Computed values

Be2 Hg2 Mg1 S6 Zn1 (Cm); r²SCAN; E_form: -0.9 eV/atom